First-principles data

Compound & Symmetry & Functional & Shear modulus (Hill average) [GPa] & Young's modulus (Hill average) [GPa] & Highest zone-centre vibration of the computed cell [cm⁻¹] & Energy of mixing from CdSnSi2O6 and MgSnSi2O6 in the C2/c structure [meV/atom] & Poisson's ratio (Hill average) & Longitudinal speed of sound in a polycrystal [km/s] \\
\hline
CdMgO12Si4Sn2 & C2 & MACE-MPA-0 (machine-learned potential) & 42.80 & 111.6 & 964.6 & 4.299 & 0.304 & 5.856 \\